Calculated properties

r²SCAN ΔSCF on r²SCAN+rVV10 geometries gives a surface W atom (bonded to 10 W, and to 2 C and Ru of the adsorbate; level with the adsorbate-free surface's top heavy atom; one of 2 alike) beside intact adsorbed (benzene)(1,3-cyclohexadiene)ruthenium on pristine tungsten (110) substrate (coverage 0.88 per nm²) (remark: its lab check passed, but had no case like this; partly dissociated, with a bond stretched by over 18%) a W 4f7/2 BE (vs. EF, one-point calibration to experiment) of 31.17 eV, a W 4f7/2 relative binding energy (substrate line set to zero) of -0.22 eV, an initial-state component of the W 4f7/2 binding energy shift with respect to the substrate line of -0.11 eV and a screening component of the substrate-referenced tungsten 4f7/2 binding-energy shift of -0.11 eV.